Within r2SCAN meta-GGA, an O atom (bonded to 2 In and 1 Zn; 3.80 Å from the defect) at an O vacancy (charge 0; the missing O was bonded to 2 In and 2 Zn; nearest metals Zn at 1.4 Å, In at 1.8 Å, Zn at 2.3 Å, In at 3.1 Å and Zn at 3.2 Å) in amorphous mixed oxide of indium, gallium and zinc in the atomic proportions 1:3:2 (remark: not checked against measurements; a learned potential made the glass; with the core hole its sign may differ) is found to have an initial-state O 1s core-level binding energy shift relative to the O average in the defect-free film of -0.07 eV and an O 1s BE shift (initial state only, same atom, defective minus pristine) of 0.27 eV.
Within r2SCAN meta-GGA, an O atom (bonded to 1 Ga and 3 Zn; 3.35 Å from the defect) at an O vacancy (charge +2; the missing O was bonded to 1 In and 2 Ga; nearest metals Ga at 1.7 Å, In at 2.4 Å, Ga at 2.9 Å, Ga at 3.0 Å and In at 3.4 Å) in amorphous In-Ga-Zn oxide (In:Ga:Zn = 3:2:1) (remark: not checked against measurements; a learned potential made the glass; includes a lasting rearrangement of the glass; without the cell's charged background, about 0.2 eV higher per unit of positive charge; with the core hole its sign may differ) is found to have an initial-state O 1s core-level binding energy shift relative to the O average in the defect-free film of 0.16 eV and an O 1s BE shift (initial state only, same atom, defective minus pristine) of -0.15 eV.
Within r2SCAN meta-GGA, an O atom (bonded to 3 In; 3.35 Å from the defect) at an O vacancy holding one H (charge +1; as H on metal; the missing O was bonded to 2 In and 2 Zn; nearest metals Zn at 1.9 Å, In at 2.2 Å, In at 2.3 Å, Zn at 2.7 Å and In at 3.8 Å) in indium zinc oxide (amorphous, 5 In per 1 Zn) (remark: not checked against measurements; a learned potential made the glass; without the cell's charged background, about 0.2 eV higher per unit of positive charge; with the core hole its sign may differ) is found to have an initial-state O 1s core-level binding energy shift relative to the O average in the defect-free film of -0.33 eV and an O 1s BE shift (initial state only, same atom, defective minus pristine) of 0.08 eV.
Within r2SCAN meta-GGA, an O atom (bonded to 4 Zn; 3.43 Å from the defect) at an O vacancy with one H 2.9 Å away (charge -1; as H on metal; the missing O was bonded to 1 Ga and 3 Zn; the metals nearest to the vacant site are Zn at 1.7 Å, Ga at 1.7 Å, Zn at 1.7 Å, Zn at 2.6 Å and Zn at 2.9 Å) in amorphous In-Ga-Zn oxide (In:Ga:Zn = 1:3:6) (remark: not checked against measurements; a learned potential made the glass; metals trap two of the electrons, and in HSE06 such forms are almost never as stable as charge +1; without the cell's charged background, about 0.2 eV higher per unit of positive charge; with the core hole its sign may differ) is found to have an initial-state O 1s core-level binding energy shift relative to the O average in the defect-free film of 0.00 eV and an O 1s BE shift (initial state only, same atom, defective minus pristine) of -0.02 eV.